DFT results

tetragonal Ir2 Rh2 Y3 Zr1 (P4mm), m/n superlattice, m = 2, n = 2 by GGA-PBEsol => mean density of states in a window of roughly ±0.4 eV centred on E<sub>F</sub> 0.533 states/eV per atom
monoclinic Nb2 Si4 Ti1 Zr1 (Pm) by GGA-PBEsol => V/N 15.5 Å³ per atom
rhombohedral Ba1 Co1 La2 (R3m) by HSE => mean density of states in a window of roughly ±0.4 eV centred on E<sub>F</sub> 0.837 states/eV per atom
tetragonal Al1 Au1 Zn1 (P4/mmm), m/n superlattice, m = 2, n = 2 by r²SCAN => ρ 8.842 g/cm3, mean nearest-neighbor separation 2.585 Å, lattice constant a 4.282 Å, c 11.85 Å, Al–neighbour distance averaged over the 4 closest atoms 2.589 Å, Zn–neighbour distance averaged over the 4 closest atoms 2.619 Å
VFe2Pt2 (C2/m) by r²SCAN (remark: doubtful) => net magnetization 0.90 μ_B/atom
cubic Nb3 Te1 (Pm-3n) by HSEsol => calculated band gap 0.00 eV; vs measured: band gap = 0 eV (A15, a metal, no gap)
hexagonal B2 Ge1 P1 Ti4 (P-6m2) by r²SCAN => V/N 13.9 Å³ per atom
YLuNb2O8 (P-1), 2 + 2 superlattice by HSE => V/N 12.1 Å³ per atom
Ga2 Mn2 Se5, 2D slab, two monolayers stacked with a 180° twist, selenium above deeper-lying selenium by rVV10 => mean density of states in a window of roughly ±0.2 eV centred on E<sub>F</sub> 0.281 states/eV per atom, largest on-site spin moment 4.262 Bohr magnetons, bilayer E<sub>bind</sub> per unit area 0.345 J/m²
rhombohedral C3 Nb2 Ta2 (R-3m), m/n superlattice, m = 2, n = 2 by PET-OMat-S (machine-learned potential) => polycrystalline shear modulus in the Voigt-Reuss-Hill approximation 134.8 GPa, E<sub>VRH</sub> 344.3 GPa, elastic tensor component C<sub>11</sub> 485.7 GPa, elastic tensor component C<sub>12</sub> 138.7 GPa, elastic tensor component C<sub>13</sub> 152.6 GPa, elastic tensor component C<sub>33</sub> 455.5 GPa
K6OSe2 (P-3m1) by mTASK => threshold energy for strong absorption (10 per micrometer) 6.726 eV, power reflection coefficient at 589 nm 5.134 %, real part of the complex refractive index at 589 nm 1.586, imaginary refractive index (589 nm) 0.000, real part of the complex refractive index at 193 nm 1.987, imaginary refractive index (193 nm) 0.048
monoclinic Cd2 Hg1 S4 Zn1 (Pc), m/n superlattice, m = 2, n = 2 by r²SCAN => average electron effective mass 0.13 mₑ
monoclinic As2 O6 U1 (C2/m) by HSE06+D3(BJ) => harmonic mean of the directional hole effective masses 1.082 mₑ
GdErB3C2 (Amm2), 1 + 1 superlattice by SevenNet-0 (machine-learned potential) => highest Γ-point phonon frequency of the simulation cell 1514 1/cm
tetragonal Fe1 Mo1 Pt2 (P4/mmm) by EAM (force field) => V/N 14.3 Å³ per atom
cubic scandium aluminate (Pm-3m) by GGA-PBEsol => B<sub>0</sub> 217 GPa; vs measured: ScAlO3 (orthorhombic perovskite, Pnma): bulk modulus = 232 GPa (298 K)
monoclinic Hf1 O1 Ti1 (P2/m), m/n superlattice, m = 1, n = 1 by HSE => mean density of states in a window of roughly ±0.4 eV centred on E<sub>F</sub> 0.235 states/eV per atom
tetragonal At2 Cd1 (I-42d) by HSE => ΔE<sub>f</sub> -0.95 eV per atom
monoclinic Au1 La1 O2 (P2/c) by PBEsol+D3(BJ) (remark: doubtful: it includes the strain energy of another functional's geometry) => ΔE<sub>f</sub> -2.14 eV per atom
monoclinic Ag1 Co8 Fe1 (P2/m), m/n superlattice, m = 1, n = 1 by GGA-PBEsol => net magnetization 1.57 μ_B/atom
tetragonal Bi1 Br2 O2 Sm1 (P4mm), m/n superlattice, m = 1, n = 1 by rev-vdW-DF2+SOC => net magnetization 0.83 μ_B/atom
trigonal Al3 Cu1 Sc1 Ti1 (P3m1), m/n superlattice, m = 1, n = 1 by LDA (remark: doubtful: it includes the strain energy of another functional's geometry) => ΔE<sub>f</sub> -0.38 eV per atom
orthorhombic Ga2 La1 Pd1 Si1 (Imm2) by vdW-DF-C09 => calculated band gap 0.00 eV
tetragonal In2 Ni1 (I4/mcm) by r²SCAN => ΔE<sub>f</sub> -0.15 eV per atom